DFT results

1. pristine W(110), Mo(CO)6 adsorbed on a full inhibitor layer of (dimethylamino)trimethylsilane (bound by SiMe3(NMe2) → SiC5H14N* + ½ H2; 2.0 per nm²), less one molecule per cell,, lateral cell area: 1.48 nm²: transition-state theory on rev-vdW-DF2//r2SCAN+rVV10 (remark: not checked against measurements; with estimated vibrations) log10 of the rate coefficient for molecular desorption in s⁻¹ at 150 °C 12.6
2. surface reaction Ru(CH2CHCHCH2)(CO)_ads → Ru(CH2CHCHCH2)_ads + CO_ads over Ru(0001): r2SCAN+rVV10//rev-vdW-DF2 (remark: this method puts whole depositions too far uphill) reaction energy for separately adsorbed reactants and products 0.10 eV
3. sulfur-doped GaAs (F-43m) with a dopant concentration of 6.9×10²⁰ atoms/cm³ (3.12% of the arsenic replaced), periodically doped with neutral impurities, r2SCAN cell parameters from before doping, excluding SOC: LAK on r2SCAN geometries (remark: not checked against measurements) energy shift on doping of the lowest component of the split conduction band minimum -0.200 eV, lowest-sublevel spectral weight of the split conduction band minimum (CBM) 73 %, energy of the second-lowest split conduction-band-edge level in the doped crystal relative to the undoped edge 0.131 eV, spectral weight of the second-lowest level of the split conduction band edge 25 %
4. silicon-rich hydrogenated amorphous silicon nitride (SiN:H) with 13% H (modelled as Si52N56H16), reaction Si-N + H2O → Si-OH + H-N of one molecule with one Si-N bond, at one 1.75 Å bond picked as typical, with the attacked Si bonded to 1 H and 3 N, and the leaving N to 3 Si at angles of 108° and 125° to the bond: PBE0-D3(BJ) on r2SCAN+rVV10 geometries (remark: the glass is a bond-switching model) computed zone-centre energy gap of the cell prior to the molecule's arrival 3.99 eV, computed Γ-point band gap of the supercell in the pre-reaction complex 3.97 eV
5. RuAl [Pm-3m], free-standing 0.95 nm diameter [100] nanowire, 16 atoms per repeat, as Al8Ru8: PBEsol on rescaled r2SCAN geometries (remark: functionals differ widely on its moments) density of states at the Fermi level 1.20 states/(eV atom)
6. initially bare AlN(10-10), after adsorbing 13.0 Cl per nm², 0.93 nm² cell: r2SCAN+rVV10 (remark: a rebuilt layer, which a real surface needn't reach) average Bader charge, before surface modification, on surface Al atoms that receive 1 added Cl 2.47 e, average Bader charge on surface Al atoms with 1 added Cl, after surface modification 2.49 e, d_bb(Al–N), mean over intact back bonds, before modification, surface Al bonded to 1 added Cl 1.857 angstrom, mean Al–N back-bond length after modification, intact back bonds of surface Al bonded to 1 added Cl 1.870 angstrom
7. two-atom system of uncharged B and Ti in free space, lowest-lying state found, unrestricted orbitals: scalar-relativistic LDA (remark: unlike r2SCAN's) number of unpaired electrons (n_α − n_β) at r = 0.25 Å 3
8. antipolar Pbca phase of Hf0.5Zr0.5O2 with Gd substituted on 6.25% of the cation sites and 1.56% of the O sites vacant for charge compensation, in-plane lattice fixed to the polar phase's (001) plane at -3% biaxial strain, most stable orientation of this phase, one Hf15Zr15Gd2O63 special quasirandom structure: PBEsol (remark: not checked against measurements) pseudocubic lattice parameter, shortest axis 4.901 angstrom, intermediate pseudocubic lattice parameter 5.101 angstrom, longest pseudocubic lattice constant 5.300 angstrom
9. gas-phase dissociative ionization e⁻ + CH3CF2 → CH2=CF2 + H⁺ + 2 e⁻, parent molecule: 1,1-difluoroethyl radical: B2GP-PLYP-D3(BJ)//ωB97X-D3(BJ) (remark: not checked against measurements) minimum energy thermochemically required for the reaction at 0 K 15.27 eV
10. low-density a-InGaZnO4 model with ρ = 4.75 g·cm⁻³, O atom (bonded to 2 In and 1 Ga at 1.82 to 2.11 Å) (the lower in coupling of 2 such), sample 5, generated by quenching, no defect introduced: LAK on r2SCAN geometries (remark: such values missed their lab check; a learned potential made the glass) ¹⁷O quadrupolar coupling constant C_Q 3.46 MHz
11. hydroxylated α-cristobalite SiO2(101) with 4.9 single silanols per nm², reaction O-Sn(NMe2)3* + H2O + H2O → O-Sn(NMe2)2(OH)* + HNMe2 + H2O (co-reactant's ligand exchange; following O-H* + Sn(NMe2)4 → O-Sn(NMe2)3* + HNMe2; the grafted Sn is bonded to one O of the surface), 1.63 nm² slab cell: ωB97M-V//r2SCAN+rVV10 with a CCSD(T) cluster correction (remark: not checked against measurements) co-adsorption energy of both molecules before reaction, negative if bound -1.14 eV, energy change on going from the separated reactants to the separated products -0.13 eV, pre-desorption reaction energy, from separated reactants to adsorbed products -1.52 eV, total desorption energy for the two gaseous byproducts 1.39 eV
12. bare C54-TiSi2(001), reaction MoCl5 → MoCl4* + Cl* at a full inhibitor layer of trimethoxy(propyl)silane (bound by Si(nPr)(OMe)3 → SiC5H13O2* + CH3O*; 1.3 per nm²), less one molecule per cell,, 1.57 nm² cell, gas at 10 Pa: transition-state theory on r2SCAN+rVV10 (remark: not checked against measurements; from a constrained structure, not a true saddle; the product can fall back, so it assumes a further step that takes 1 s; the slab has a lower form; with estimated vibrations) lg(r_net / s⁻¹) per site, competing pathways excluded, T = 250 °C 2.6, lg(r_net / s⁻¹) per site, competing pathways excluded, T = 400 °C 2.4, lg(r_net / s⁻¹) per site, competing pathways excluded, T = 550 °C 2.3